Calculated properties

Compound  System  Functional  Remark  Result
the reaction RhCl(PF3)* → Rh(PF3)* + Cl* on Al/Rh-terminated RhAl(110)  -  rev-vdW-DF2  the saddle has no imaginary mode on a rigid slab  rhodium-chlorine distance in the activated complex (bond being broken) 4.33 Å; net atomic Bader charges summed over the adsorbate in the transition state -1.62 e; ΔZPE‡ (forward) -0.01 eV
RhCl(PF3)2* dissociation to Rh(PF3)2* + Cl* on H/Rh(111) with 5.1 H atoms/nm²  surface cell area 1.57 nm²  rev-vdW-DF2  -  rhodium-chlorine distance in the activated complex (bond being broken) 3.00 Å; imaginary frequency of the transition state (magnitude, rigid slab) 6 cm⁻¹; net atomic Bader charges summed over the adsorbate in the transition state -0.34 e; ΔZPE‡ (forward) 0.00 eV
reaction RhCl3* → RhCl2* + Cl* on Si-terminated MnP-type RhSi(011) (axes b < a < c) precovered with 3.8 N(CH3)2 per nm²  surface cell area 1.58 nm²  rev-vdW-DF2  the layer rearranges into a higher form than its reference, and a lower one may exist  rhodium-chlorine distance in the activated complex (bond being broken) 3.29 Å; imaginary frequency of the transition state (magnitude, rigid slab) 17 cm⁻¹; net atomic Bader charges summed over the adsorbate in the transition state -1.78 e; ΔZPE‡ (forward) -0.01 eV